## Sn substituting for Al at the Σ3 (112)[1-10] symmetric tilt grain boundary in CsCl-type NiAl, 4.98 solutes per nm² of boundary
DFT (r2SCAN) results
minimum Sn-Ni distance: 2.48 Å
minimum Sn-Al distance: 2.98 Å
Bader charge on the tin solute: 0.19 e
GB expansion along the plane normal, referenced to the clean GB: 0.22 Å